Calculated properties

[DFT (PBEsol)] Fe3CoSi4 [P3] (remark: the magnetic order is undecided): largest atomic magnetic moment = 0.56 μ_B, saturation magnetic polarisation Js = 0.14 T, unsigned degree of spin polarisation at EF = 17 %, energy of the lowest non-ferromagnetic order relative to the ferromagnetic state = 1 meV per magnetic atom
[DFT (r2SCAN)] CuMnS2 [I-42d]: largest atomic magnetic moment = 3.89 μ_B, saturation magnetic polarisation Js = 0.62 T, unsigned degree of spin polarisation at EF = 100 %, energy of the lowest non-ferromagnetic order relative to the ferromagnetic state = 74 meV per magnetic atom
[r²SCAN+rVV10] tetragonal PaAsSe [No. 129]: largest atomic magnetic moment = 0.89 μ_B, saturation magnetic polarisation Js = 0.00 T, unsigned degree of spin polarisation at EF = 0.00 %, energy of the lowest non-ferromagnetic order relative to the ferromagnetic state = -12 meV per magnetic atom
[DFT (r2SCAN)] orthorhombic Mn5Pt7 [No. 47] (remark: the magnetic order is undecided): largest atomic magnetic moment = 4.08 μ_B, saturation magnetic polarisation Js = 0.00 T, unsigned degree of spin polarisation at EF = 0.00 %, energy of the lowest non-ferromagnetic order relative to the ferromagnetic state = -150 meV per magnetic atom
[r²SCAN+U] orthorhombic Nd2Mn2O7 [No. 36] (remark: 4f moments left out): largest atomic magnetic moment = 2.54 μ_B, saturation magnetic polarisation Js = 0.00 T, energy of the lowest non-ferromagnetic order relative to the ferromagnetic state = -5 meV per magnetic atom
[DFT (r2SCAN)] hexagonal Er3Ru4Al12 [No. 194] (remark: 4f moments left out; the magnetic order is undecided): largest atomic magnetic moment = 0.05 μ_B, saturation magnetic polarisation Js = 0.03 T, unsigned degree of spin polarisation at EF = 1 %
[DFT (r2SCAN)] orthorhombic ZnSnTcN3 [No. 21]: largest atomic magnetic moment = 0.85 μ_B, saturation magnetic polarisation Js = 0.00 T, unsigned degree of spin polarisation at EF = 9 %, energy of the lowest non-ferromagnetic order relative to the ferromagnetic state = -53 meV per magnetic atom
[DFT (r2SCAN)] Pd2GaVO4 [R-3m]: largest atomic magnetic moment = 1.33 μ_B, saturation magnetic polarisation Js = 0.00 T, unsigned degree of spin polarisation at EF = 0.00 %, energy of the lowest non-ferromagnetic order relative to the ferromagnetic state = -63 meV per magnetic atom
[DFT (r2SCAN)] trigonal Zr2MnCo4SnSb2 [No. 156] (remark: the magnetic order is undecided): largest atomic magnetic moment = 3.65 μ_B, saturation magnetic polarisation Js = 0.35 T, unsigned degree of spin polarisation at EF = 100 %, energy of the lowest non-ferromagnetic order relative to the ferromagnetic state = 0.0 meV per magnetic atom
[r²SCAN+U] CuNi4O5 [P-1]: largest atomic magnetic moment = 1.65 μ_B, saturation magnetic polarisation Js = 0.00 T, energy of the lowest non-ferromagnetic order relative to the ferromagnetic state = -94.6 meV per magnetic atom
[r²SCAN+U] triclinic Mg8Ni5O14 [No. 2]: largest atomic magnetic moment = 1.68 μ_B, saturation magnetic polarisation Js = 0.00 T, energy of the lowest non-ferromagnetic order relative to the ferromagnetic state = -15 meV per magnetic atom
[DFT (r2SCAN)] cubic SrMoO3: largest atomic magnetic moment = 0.78 μ_B, saturation magnetic polarisation Js = 0.00 T, unsigned degree of spin polarisation at EF = 0.00 %, energy of the lowest non-ferromagnetic order relative to the ferromagnetic state = -96 meV per magnetic atom